Simulation summary

As1 Ni7 in Fm-3m, no. 225 by r²SCAN => n(Ni 3d) per atom summed over filled states 8.8, Ni 3d-band center vs. EF (occupied states) -2.27 eV, n(As 4s) per atom summed over filled states 1.7, As 4s-band center vs. EF (occupied states) -12.80 eV, n(As 4p) per atom summed over filled states 3.7, As 4p-band center vs. EF (occupied states) -6.07 eV